{"formula": "Be at the Σ9 (114)[1-10] symmetric tilt grain boundary in bcc Mo", "case": "substituting on the most open Mo site, one solute atom per 0.84 nm²", "xc": "r2SCAN meta-GGA", "remark": "this method missed its lab check", "segregation energy relative to a substitutional site in bulk Mo (negative = favorable segregation) [eV]": 0.23}